RuAl(110) (clean surface), surface Ru atom (bonded to H, 6 Al and 4 Ru; level with the adsorbate-free surface's top heavy atom) beside intact adsorbed SiH3(NiPr2), adsorbed at a surface density of 1.00 × 10¹⁴ per cm² by r²SCAN ΔSCF on r²SCAN+rVV10 geometries (remark: its lab check passed, but had no case like this; at best metastable, as a reacted form is lower) => Ru 3d5/2 BE shift from the substrate signal -0.04 eV, initial-state term of ΔE_B(Ru 3d5/2) relative to the substrate line 0.08 eV, relaxation contribution to the Ru 3d5/2 chemical shift with respect to the substrate peak -0.12 eV